Simulation summary

1. MoO8Sr4V (Cmmm): r2SCAN lattice constant a 5.473 Å, lattice constant b 12.76 Å, lattice constant c 5.469 Å
2. Ga6Mn (Cmcm), Li atom occupying a Ga lattice site (Li_Ga) (site 2 of 3), 1 in 24: r2SCAN (remark: doubtful) lattice constant a 7.602 Å, lattice constant b 6.658 Å, lattice constant c 8.985 Å, mean distance from the doped site to its 11 nearest neighbours 2.785 Å, change in volume per atom 5.312 %
3. fluorite-type Al2Pt, Mg atom occupying a Pt lattice site (Mg_Pt), 1 in 8: r2SCAN lattice constant a 5.966 Å, mean distance from the doped site to its 8 nearest neighbours 2.797 Å, change in volume per atom 3.160 %
4. ilmenite-type GeMgO3 (R-3), Ru atom occupying a Ge lattice site (Ru_Ge), 12.5% Ru: HSE06 lattice constant a 4.966 Å, lattice constant c 13.75 Å, mean distance from the doped site to its 6 nearest neighbours 1.979 Å, change in volume per atom 1.246 %
5. AuIn3SbSn (Pmm2), Ge atom occupying a Sn lattice site (Ge_Sn), 1 in 4: r2SCAN lattice constant a 4.650 Å, lattice constant b 4.861 Å, lattice constant c 7.231 Å, mean distance from the doped site to its 8 nearest neighbours 2.994 Å, change in volume per atom -1.645 %
6. Ag2HgSe2SnTe2 (C2): r2SCAN lattice constant a 14.03 Å, lattice constant b 6.257 Å, lattice constant c 6.246 Å
7. CuPt2 (C2/m): r2SCAN lattice constant a 9.343 Å, lattice constant b 5.458 Å, lattice constant c 6.688 Å, β of the conventional cell 90.37 °
8. S2Zr (R-3m): HSE06+D3 lattice constant a 3.662 Å, lattice constant c 36.40 Å, density 3.661 g/cm³, mean distance to the nearest neighbour 2.556 Å, mean spacing of the layers 6.067 Å [measured: S2Zr (hexagonal, P-3m1): density = 3.87 g/cm³]
9. Cu3Au-type Ir3V, Au atom occupying an Ir lattice site (Au_Ir), 1 in 24: r2SCAN lattice constant a 3.818 Å, mean distance from the doped site to its 12 nearest neighbours 2.744 Å, change in volume per atom 0.650 %
10. AsP2Y4 (P2_1/m): r2SCAN lattice constant a 3.991 Å, lattice constant b 13.26 Å, lattice constant c 6.818 Å
11. C2LaLiO6 (C2/c), S atom occupying an O lattice site (S_O) (site 3 of 3), 1 in 24: HSE06 lattice constant a 10.35 Å, lattice constant b 7.957 Å, lattice constant c 7.075 Å, mean distance from the doped site to its nearest neighbour 1.712 Å, change in volume per atom 3.896 %
12. BeMgSe2 (Cm), As atom occupying a Se lattice site (As_Se) (next to 1 Be), 1 in 24: HSE06 lattice constant a 12.94 Å, lattice constant b 3.835 Å, lattice constant c 6.957 Å, mean distance from the doped site to its nearest neighbour 2.204 Å, change in volume per atom 0.082 %
13. breyite (CaO3Si) (P-1), Cu atom occupying a Ca lattice site (Cu_Ca) (site 3 of 3), 1 in 6: r2SCAN lattice constant a 6.755 Å, lattice constant b 6.658 Å, lattice constant c 9.296 Å, change in volume per atom 0.715 %
14. GaAl5P5As (P3m1), Zn substituting for Al (site 4 of 5), 1 in 20: r2SCAN lattice constant a 3.891 Å, lattice constant c 19.10 Å, mean distance from the doped site to its 4 nearest neighbours 2.377 Å, change in volume per atom -0.132 %
15. r-BN (R3m): r2SCAN+rVV10 lattice constant a 2.500 Å, lattice constant c 9.757 Å [measured: a = 2.498 Å (rhombohedral)]
16. TiS2 (I41/amd), In substituting for Ti, 1 in 8: PBEsol lattice constant a 6.867 Å, lattice constant c 9.774 Å, mean distance from the doped site to its 6 nearest neighbours 2.594 Å, change in volume per atom 3.655 %